Computed values

r2SCAN gives MnAl₃ in Pnma a worst-axis resistivity scaling figure of merit ρ0 × λ of 20.5 ×10⁻¹⁶ Ω m² and a current spin polarisation P of 3 %.
r2SCAN predicts that VP₄ in C2/c has a shear elastic modulus of 61.8 GPa, a Young's modulus of 141 GPa, a modulus of hydrostatic compression of 54.7 GPa and an elastic anisotropy (universal index) of 3.2.
r2SCAN gives La₃TaN₄ in Pmn2₁ an occupied La 5d band center relative to the valence band maximum of -3.23 eV, an occupied La 4f band center relative to the valence band maximum of -2.71 eV and an occupied Ta 5d band center relative to the valence band maximum of -4.65 eV.
r2SCAN gives PdPt4Ag4 in I4/mmm a platinum electric field gradient (Vzz) of 0.63 ×10²¹ V/m² and an asymmetry parameter η of the Pt EFG tensor of 0.74.
r2SCAN with spin–orbit coupling gives Mn2Se3 in C2/m an anisotropy constant K of 0.22 MJ/m³, a magneto-crystalline anisotropy energy E_MCA of 0.073 meV per magnetic atom and a μ₀H_a of 0.63 T.
r2SCAN gives the 193Ir Mössbauer spectrum of Mg6Rh5Ir in Immm an Ir quadrupole splitting of -0.14 mm/s, an iridium electric field gradient (Vzz) of -0.88 ×10²¹ V/m² and an asymmetry parameter η of the Ir EFG tensor of 0.38.
r2SCAN gives Pr₅Ir₄Sn₁₀ in P4/mbm an iridium electric field gradient (Vzz) of 8.49 ×10²¹ V/m², an asymmetry parameter η of the Ir EFG tensor of 0.71, a magnitude of the Ir quadrupole coupling constant of 168 MHz and a frequency of the uppermost Ir NQR line of 90.5 MHz.
r2SCAN with HSE06 band edges gives a Ba/Ga₂AsP(110) stack (remark: this method failed a lab check: a barrier's change between two contacts on one III–V crystal; this method failed a lab check: a barrier's change between two nitrides or other such compounds on Si or Ge) a barrier height ΦBn of 1.40 eV and a barrier height ΦBp of 0.40 eV.
r2SCAN predicts that the 197Au Mössbauer spectrum of TiNb2Au in P4/mmm has an Au quadrupole splitting of -0.52 mm/s, a gold electric field gradient (Vzz) of -4.93 ×10²¹ V/m² and an asymmetry parameter η of the Au EFG tensor of 0.00.
r2SCAN with HSE06 band edges predicts that a substitutional magnesium impurity at the scandium site (Mg_Sc) in ScAl₇N₈ in Cm (in the growth limit that most favours this defect) (remark: further charges may be stable) has an E_f(q = 0, EF = E_VBM) of 0.90 eV.
r2SCAN predicts that the 197Au Mössbauer spectrum of VAuGa in P4/nmm has an Au quadrupole splitting of -1.19 mm/s, a gold electric field gradient (Vzz) of -11.2 ×10²¹ V/m² and an asymmetry parameter η of the Au EFG tensor of 0.00.
r2SCAN+rVV10 with HSE06 band edges predicts that a substitutional gadolinium impurity at the cadmium site (Gd_Cd) in CdZn₃Se₄ in Amm2 (remark: 4f levels left out) has a (+/0) charge transition level above the VBM of 2.01 eV and a (+/0) charge transition level below the CBM of 0.02 eV.
r2SCAN gives the 197Au Mössbauer spectrum of AuRhS2 in C2/c an Au quadrupole splitting of -4.10 mm/s, a gold electric field gradient (Vzz) of -38.5 ×10²¹ V/m² and an asymmetry parameter η of the Au EFG tensor of 0.17.
r2SCAN predicts that Ba₂AuSn in P4/mmm has a gold electric field gradient (Vzz) of 2.12 ×10²¹ V/m² and an asymmetry parameter η of the Au EFG tensor of 0.00.
r2SCAN+rVV10 with HSE06 band edges gives a substitutional molybdenum impurity at the vanadium site (Mo_V) in alpha-V₂O₅ (in the growth limit that most favours this defect) (remark: further charges may be stable) an E_f(q = +1, EF = E_VBM) of -2.30 eV and an E_f(q = 0, EF = E_VBM) of 0.46 eV.
r2SCAN gives Ag₅AuF₈ in I-4 a 1D u_rms(Ag) at 0 K of 0.053 Å, a 1D u_rms(Au) at 0 K of 0.037 Å and a 1D u_rms(F) at 0 K of 0.073 Å.